Simulation summary

| compound | symmetry | case | functional | result |
|---|---|---|---|---|
| NiGdGe3 | P2/m | - | PBE+U | net spin moment 0.00 Bohr magnetons per atom |
| AlCo2Nb | P4/mmm | - | DFT (LDA) | minimum optical phonon frequency ω_min at the Γ point (imaginary modes negative) 171.1 cm^-1 |
| MoVCl6 | P-31m | biaxial ε∥ = +1%, (10-10) plane | rVV10 | length of lattice vector c 5.899 Å; mass per unit volume 3.118 g cm⁻³; mean nearest-neighbor separation 2.413 Å; minimum first-shell distance around V 2.408 Å; maximum first-shell bond length around vanadium 2.410 Å; perpendicular strain ε⊥ along the (10-10) normal -0.455 % |
| Ga7NiBi4O18 | P2 | - | PBE+U | enthalpy of formation -1.96 eV per atom |